Simulation summary

| crystal | case | functional | remark | net Si atom uptake per ALD cycle at 100 °C [atoms/nm²] | net Ti atom uptake per ALD cycle at 100 °C [atoms/nm²] | net Si atom uptake per ALD cycle at 200 °C [atoms/nm²] | net Ti atom uptake per ALD cycle at 200 °C [atoms/nm²] | net Si atom uptake per ALD cycle at 300 °C [atoms/nm²] | net Ti atom uptake per ALD cycle at 300 °C [atoms/nm²] |
|---|---|---|---|---|---|---|---|---|---|
| thermal ALD of TiSi2 from Ti(CH3CH(CH3)O)4 first and Si2H6 second, on an Si-terminated C49-TiSi2(021) surface with a < c < b | doses: 10 Pa for 2 s then 100 Pa for 10 s, with 5 s purges | a mean-field microkinetic model on optB88-vdW//rev-vdW-DF2 (worse than guessing on published processes) | this model missed its lab check; growth from the precursor alone may be false; the model has no sink for the precursor's carbon, so any that stays limits growth; no growth of TiSi2, with solid SiC favoured; that may be false, as this functional puts deposition too far uphill | 0.00 | 0.00 | 0.00 | 0.00 | 0.00 | 0.00 |